Computed values

Task: estimate the SevenNet-l3i5+D3(BJ) (machine-learned potential) result for Sr2Ca2SbBiO in I4mm, no. 107.
Answer: E_form -1.67 eV per atom

Task: estimate the DFT (r2SCAN) result for Sr4RhPt in C2/c, no. 15.
Answer: E_form -0.46 eV per atom